Formula  Space group  Method  Formation energy per atom [eV atom⁻¹]
monoclinic Cd2SiF8  C2/m  DFT (r2SCAN)  -2.87